Computed values

r²SCAN run on monoclinic Hf3NbSi6As2 (C2/m) finished: magnetization M = 0.00 μ_B/atom
r²SCAN run on trigonal Li2Zr3Ta2C4N2 (P-3m1) finished: magnetization M = 0.00 μ_B/atom
HSEsol run on monoclinic Mg2Zn9GaSe12 (Pm) finished: magnetization M = 0.00 μ_B/atom
HSE run on ScAlSeS2 (Cmc21) finished: magnetization M = 0.00 μ_B/atom